Q: What does transition-state theory on optB88-vdW//r2SCAN+rVV10 give for the reaction OH* + Hhfac → hfac* + H2O (Hhfac = hexafluoroacetylacetone (enol)) on a-HfO$_2$ slab with 6.7 surface OH per nm² (surface cell area 1.19 nm², p = 10 Pa) (remark: not checked against measurements; one patch of a glass that a learned potential made; other bonds change too; with estimated vibrations)?
A: The Arrhenius activation energy for desorption of the gaseous product at 250 °C is 1.70 eV and the log10[k$_{des}$(product) (s⁻¹)] at 250 °C is -1.2.

Q: What does transition-state theory on r2SCAN+rVV10 give for the reaction O-H* + HfCp(NMe2)3 → O-Hf(C5H5)(NMe2)2* + HNMe2 (HfCp(NMe2)3 = (cyclopentadienyl)tris(dimethylamido)hafnium) on a-TiO$_2$ slab with 4.1 surface OH per nm² (surface cell area 1.46 nm², p = 10 Pa) (remark: not checked against measurements; an upper limit; one patch of a glass that a learned potential made)?
A: The Arrhenius activation energy for desorption of the gaseous product at 250 °C is 1.37 eV, the log10 of the product desorption prefactor in s⁻¹ (250 °C) is 18.3 and the log10[k$_{des}$(product) (s⁻¹)] at 250 °C is 5.1.